Formula & Case & Method & Remark & Decimal log of the ratio of uptake rates on oxidized Cu and on SiO$_{2}$ at 250 °C & Decimal log of the ratio of uptake rates on oxidized Cu and on SiO$_{2}$ at 350 °C \\
\hline
(100)-oriented Cu$_{2}$O carrying 5.6 OH/nm² in bridge sites (simulating copper's native oxide) relative to an amorphous SiO$_{2}$ substrate carrying 4.1 OH/nm² & initial uptake of (ethylcyclopentadienyl)(pyrrolyl)ruthenium with no inhibitor, 10 Pa precursor partial pressure & transition-state theory on r2SCAN+rVV10 (no better than guessing on published processes) & this method missed its lab check on sticking probabilities; first steps on ideal surfaces, not a film's selectivity; one patch of a glass that a learned potential made; the slab has a lower form; this approach missed its lab check on selectivity; uptake on SiO2 is rough; uptake on oxidised Cu may be too high & -0.9 & -1.6 \\